{"formula": "an isolated pair of neutral Ni and Au atoms", "case": "lowest electronic state found, the interaction energy over the bare nuclei's repulsion", "xc": "scalar-relativistic r2SCAN", "remark": "not checked against measurements", "φ(r = 1.4 Å)": 0.00109, "φ(r = 1.5 Å)": 0.000697, "φ(r = 1.6 Å)": 0.000414, "φ(r = 1.8 Å)": 7.13e-05, "φ(r = 2 Å)": -9.1e-05, "φ(r = 2.2 Å)": -0.000163}
{"formula": "Cs + Au system (two neutral atoms in free space)", "case": "lowest state found, V(r)/(Z_1Z_2e²/4πε_0r)", "xc": "scalar-relativistic r2SCAN", "remark": "not checked against measurements", "φ(r = 0.9 Å)": 0.00815, "φ(r = 1 Å)": 0.00570, "φ(r = 1.1 Å)": 0.00398, "φ(r = 1.2 Å)": 0.00278, "φ(r = 1.3 Å)": 0.00194, "φ(r = 1.4 Å)": 0.00136}
{"formula": "Al + Xe system (two neutral atoms in free space)", "case": "lowest state found, V(r)/(Z_1Z_2e²/4πε_0r)", "xc": "scalar-relativistic r2SCAN", "remark": "not checked against measurements", "φ(r = 1.2 Å)": 0.00805, "φ(r = 1.3 Å)": 0.00632, "φ(r = 1.4 Å)": 0.00492, "φ(r = 1.5 Å)": 0.00379, "φ(r = 1.6 Å)": 0.00289, "φ(r = 1.8 Å)": 0.00165}
{"formula": "Fe + Rb system (two neutral atoms in free space)", "case": "lowest state found, V(r)/(Z_1Z_2e²/4πε_0r)", "xc": "scalar-relativistic r2SCAN", "remark": "not checked against measurements", "φ(r = 2 Å)": 0.000207, "φ(r = 2.2 Å)": 6.18e-05, "φ(r = 2.4 Å)": -3.52e-05, "φ(r = 2.6 Å)": -0.000102}
{"formula": "an isolated pair of neutral Na and Hf atoms", "case": "lowest electronic state found, the interaction energy over the bare nuclei's repulsion", "xc": "scalar-relativistic r2SCAN", "remark": "not checked against measurements; lacks spin-orbit coupling, which matters here", "φ(r = 1.5 Å)": 0.00170, "φ(r = 1.6 Å)": 0.00125, "φ(r = 1.8 Å)": 0.000701, "φ(r = 2 Å)": 0.000401, "φ(r = 2.2 Å)": 0.000216, "φ(r = 2.4 Å)": 9.91e-05}
{"formula": "an isolated pair of neutral Ar and Ru atoms", "case": "lowest electronic state found, the interaction energy over the bare nuclei's repulsion", "xc": "scalar-relativistic r2SCAN", "remark": "not checked against measurements", "φ(r = 1.2 Å)": 0.00503, "φ(r = 1.3 Å)": 0.00361, "φ(r = 1.4 Å)": 0.00261, "φ(r = 1.5 Å)": 0.00188, "φ(r = 1.6 Å)": 0.00132, "φ(r = 1.8 Å)": 0.000650}
{"formula": "Zr + La system (two neutral atoms in free space)", "case": "lowest state found, V(r)/(Z_1Z_2e²/4πε_0r)", "xc": "scalar-relativistic r2SCAN", "remark": "not checked against measurements", "φ(r = 0.35 Å)": 0.0912, "φ(r = 0.4 Å)": 0.0716, "φ(r = 0.45 Å)": 0.0578, "φ(r = 0.5 Å)": 0.0476, "φ(r = 0.6 Å)": 0.0326, "φ(r = 0.7 Å)": 0.0221}
{"formula": "Be + Lu system (two neutral atoms in free space)", "case": "lowest state found, V(r)/(Z_1Z_2e²/4πε_0r)", "xc": "scalar-relativistic r2SCAN", "remark": "not checked against measurements", "φ(r = 0.45 Å)": 0.0689, "φ(r = 0.5 Å)": 0.0557, "φ(r = 0.6 Å)": 0.0377, "φ(r = 0.7 Å)": 0.0265, "φ(r = 0.8 Å)": 0.0188, "φ(r = 0.9 Å)": 0.0133}
{"formula": "Cr + Re system (two neutral atoms in free space)", "case": "lowest state found, V(r)/(Z_1Z_2e²/4πε_0r)", "xc": "scalar-relativistic r2SCAN", "remark": "not checked against measurements; lacks spin-orbit coupling, which matters here", "φ(r = 1.6 Å)": 0.000108, "φ(r = 1.8 Å)": -5.59e-05, "φ(r = 2 Å)": -0.000114}
{"formula": "He + Cl system (two neutral atoms in free space)", "case": "lowest state found, V(r)/(Z_1Z_2e²/4πε_0r)", "xc": "scalar-relativistic r2SCAN", "remark": "not checked against measurements", "φ(r = 1.2 Å)": 0.0147, "φ(r = 1.3 Å)": 0.0113, "φ(r = 1.4 Å)": 0.00864, "φ(r = 1.5 Å)": 0.00652, "φ(r = 1.6 Å)": 0.00488, "φ(r = 1.8 Å)": 0.00266}
{"formula": "an isolated pair of neutral Si and Ta atoms", "case": "lowest electronic state found, the interaction energy over the bare nuclei's repulsion", "xc": "scalar-relativistic r2SCAN", "remark": "not checked against measurements", "φ(r = 0.6 Å)": 0.0323, "φ(r = 0.7 Å)": 0.0221, "φ(r = 0.8 Å)": 0.0157}
{"formula": "Be + Mo system (two neutral atoms in free space)", "case": "lowest state found, V(r)/(Z_1Z_2e²/4πε_0r)", "xc": "scalar-relativistic r2SCAN", "remark": "not checked against measurements", "φ(r = 1.4 Å)": 0.00358, "φ(r = 1.5 Å)": 0.00259, "φ(r = 1.6 Å)": 0.00180, "φ(r = 1.8 Å)": 0.000632, "φ(r = 2 Å)": -0.000174, "φ(r = 2.2 Å)": -0.000734}
{"formula": "Na + Rh system (two neutral atoms in free space)", "case": "lowest state found, V(r)/(Z_1Z_2e²/4πε_0r)", "xc": "scalar-relativistic r2SCAN", "remark": "not checked against measurements", "φ(r = 1.8 Å)": 0.000469, "φ(r = 2 Å)": 7.66e-05, "φ(r = 2.2 Å)": -0.000215, "φ(r = 2.4 Å)": -0.000396}
{"formula": "Al + Bi system (two neutral atoms in free space)", "case": "lowest state found, V(r)/(Z_1Z_2e²/4πε_0r)", "xc": "scalar-relativistic r2SCAN", "remark": "not checked against measurements; lacks spin-orbit coupling, which matters here", "φ(r = 1.6 Å)": 0.00117, "φ(r = 1.8 Å)": 0.000484, "φ(r = 2 Å)": 0.000107, "φ(r = 2.2 Å)": -0.000115, "φ(r = 2.4 Å)": -0.000242}
{"formula": "Be + Mn system (two neutral atoms in free space)", "case": "lowest state found, V(r)/(Z_1Z_2e²/4πε_0r)", "xc": "scalar-relativistic r2SCAN", "remark": "not checked against measurements", "φ(r = 0.8 Å)": 0.0265, "φ(r = 0.9 Å)": 0.0177, "φ(r = 1 Å)": 0.0121, "φ(r = 1.1 Å)": 0.00848, "φ(r = 1.2 Å)": 0.00611, "φ(r = 1.3 Å)": 0.00443}
{"formula": "Fe + Xe system (two neutral atoms in free space)", "case": "lowest state found, V(r)/(Z_1Z_2e²/4πε_0r)", "xc": "scalar-relativistic r2SCAN", "remark": "not checked against measurements", "φ(r = 0.3 Å)": 0.129, "φ(r = 0.35 Å)": 0.102, "φ(r = 0.4 Å)": 0.0814, "φ(r = 0.45 Å)": 0.0656, "φ(r = 0.5 Å)": 0.0522, "φ(r = 0.6 Å)": 0.0337}
{"formula": "Br + Ru system (two neutral atoms in free space)", "case": "lowest state found, V(r)/(Z_1Z_2e²/4πε_0r)", "xc": "scalar-relativistic r2SCAN", "remark": "not checked against measurements", "φ(r = 0.3 Å)": 0.129, "φ(r = 0.35 Å)": 0.100, "φ(r = 0.4 Å)": 0.0806, "φ(r = 0.45 Å)": 0.0654, "φ(r = 0.5 Å)": 0.0517, "φ(r = 0.6 Å)": 0.0336}
{"formula": "V + Tl system (two neutral atoms in free space)", "case": "lowest state found, V(r)/(Z_1Z_2e²/4πε_0r)", "xc": "scalar-relativistic r2SCAN", "remark": "not checked against measurements", "φ(r = 0.7 Å)": 0.0199, "φ(r = 0.8 Å)": 0.0135, "φ(r = 0.9 Å)": 0.00943}
{"formula": "Rh + Pb system (two neutral atoms in free space)", "case": "lowest state found, V(r)/(Z_1Z_2e²/4πε_0r)", "xc": "scalar-relativistic r2SCAN", "remark": "not checked against measurements", "φ(r = 0.9 Å)": 0.00822, "φ(r = 1 Å)": 0.00579}
{"formula": "Fe + Se system (two neutral atoms in free space)", "case": "lowest state found, V(r)/(Z_1Z_2e²/4πε_0r)", "xc": "scalar-relativistic r2SCAN", "remark": "not checked against measurements", "φ(r = 2 Å)": -0.000520}
{"formula": "an isolated pair of neutral Cl and Zn atoms", "case": "lowest electronic state found, the interaction energy over the bare nuclei's repulsion", "xc": "scalar-relativistic r2SCAN", "remark": "not checked against measurements", "φ(r = 0.2 Å)": 0.262, "φ(r = 0.25 Å)": 0.204, "φ(r = 0.3 Å)": 0.158, "φ(r = 0.35 Å)": 0.124, "φ(r = 0.4 Å)": 0.0990, "φ(r = 0.45 Å)": 0.0812}
{"formula": "an isolated pair of neutral Be and Y atoms", "case": "lowest electronic state found, the interaction energy over the bare nuclei's repulsion", "xc": "scalar-relativistic r2SCAN", "remark": "not checked against measurements", "φ(r = 0.1 Å)": 0.478, "φ(r = 0.125 Å)": 0.412, "φ(r = 0.15 Å)": 0.358, "φ(r = 0.2 Å)": 0.276, "φ(r = 0.25 Å)": 0.223, "φ(r = 0.3 Å)": 0.185}
{"formula": "Y + Hf system (two neutral atoms in free space)", "case": "lowest state found, V(r)/(Z_1Z_2e²/4πε_0r)", "xc": "scalar-relativistic r2SCAN", "remark": "not checked against measurements; lacks spin-orbit coupling, which matters here", "φ(r = 1.1 Å)": 0.00379, "φ(r = 1.2 Å)": 0.00265, "φ(r = 1.3 Å)": 0.00186, "φ(r = 1.4 Å)": 0.00130, "φ(r = 1.5 Å)": 0.000887, "φ(r = 1.6 Å)": 0.000592}
{"formula": "Sr + Ta system (two neutral atoms in free space)", "case": "lowest state found, V(r)/(Z_1Z_2e²/4πε_0r)", "xc": "scalar-relativistic r2SCAN", "remark": "not checked against measurements; lacks spin-orbit coupling, which matters here", "φ(r = 1.8 Å)": 0.000324, "φ(r = 2 Å)": 0.000131, "φ(r = 2.2 Å)": 3.38e-05, "φ(r = 2.4 Å)": -2e-05, "φ(r = 2.6 Å)": -4.93e-05}
{"formula": "Sc + Nb system (two neutral atoms in free space)", "case": "lowest state found, V(r)/(Z_1Z_2e²/4πε_0r)", "xc": "scalar-relativistic r2SCAN", "remark": "not checked against measurements", "φ(r = 0.6 Å)": 0.0417, "φ(r = 0.7 Å)": 0.0292, "φ(r = 0.8 Å)": 0.0199, "φ(r = 0.9 Å)": 0.0135, "φ(r = 1 Å)": 0.00942, "φ(r = 1.1 Å)": 0.00649}
{"formula": "Si + Ru system (two neutral atoms in free space)", "case": "lowest state found, V(r)/(Z_1Z_2e²/4πε_0r)", "xc": "scalar-relativistic r2SCAN", "remark": "not checked against measurements", "φ(r = 1.8 Å)": -0.000557, "φ(r = 2 Å)": -0.000893}
{"formula": "Ag + Os system (two neutral atoms in free space)", "case": "lowest state found, V(r)/(Z_1Z_2e²/4πε_0r)", "xc": "scalar-relativistic r2SCAN", "remark": "not checked against measurements", "φ(r = 0.4 Å)": 0.0620, "φ(r = 0.45 Å)": 0.0482, "φ(r = 0.5 Å)": 0.0381, "φ(r = 0.6 Å)": 0.0249, "φ(r = 0.7 Å)": 0.0166, "φ(r = 0.8 Å)": 0.0110}
{"formula": "Kr + Zr system (two neutral atoms in free space)", "case": "lowest state found, V(r)/(Z_1Z_2e²/4πε_0r)", "xc": "scalar-relativistic r2SCAN", "remark": "not checked against measurements", "φ(r = 0.7 Å)": 0.0239, "φ(r = 0.8 Å)": 0.0172, "φ(r = 0.9 Å)": 0.0127}
{"formula": "Se + I system (two neutral atoms in free space)", "case": "lowest state found, V(r)/(Z_1Z_2e²/4πε_0r)", "xc": "scalar-relativistic r2SCAN", "remark": "not checked against measurements", "φ(r = 0.3 Å)": 0.123, "φ(r = 0.35 Å)": 0.0973, "φ(r = 0.4 Å)": 0.0778, "φ(r = 0.45 Å)": 0.0616, "φ(r = 0.5 Å)": 0.0499, "φ(r = 0.6 Å)": 0.0342}
{"formula": "Ba + Pt system (two neutral atoms in free space)", "case": "lowest state found, V(r)/(Z_1Z_2e²/4πε_0r)", "xc": "scalar-relativistic r2SCAN", "remark": "not checked against measurements", "φ(r = 0.9 Å)": 0.00780, "φ(r = 1 Å)": 0.00538, "φ(r = 1.1 Å)": 0.00368}
{"formula": "Fe + Tl system (two neutral atoms in free space)", "case": "lowest state found, V(r)/(Z_1Z_2e²/4πε_0r)", "xc": "scalar-relativistic r2SCAN", "remark": "not checked against measurements; lacks spin-orbit coupling, which matters here", "φ(r = 1 Å)": 0.00599, "φ(r = 1.1 Å)": 0.00427, "φ(r = 1.2 Å)": 0.00308, "φ(r = 1.3 Å)": 0.00221, "φ(r = 1.4 Å)": 0.00156, "φ(r = 1.5 Å)": 0.00108}
{"formula": "an isolated pair of neutral He and Ni atoms", "case": "lowest electronic state found, the interaction energy over the bare nuclei's repulsion", "xc": "scalar-relativistic r2SCAN", "remark": "not checked against measurements", "φ(r = 0.6 Å)": 0.0492, "φ(r = 0.7 Å)": 0.0332, "φ(r = 0.8 Å)": 0.0220, "φ(r = 0.9 Å)": 0.0142, "φ(r = 1 Å)": 0.00906, "φ(r = 1.1 Å)": 0.00579}